Calculated properties

Compound, Space group, Method, Electron effective mass [electron masses]
RbKS5, Cm, DFT-PBEsol, 0.92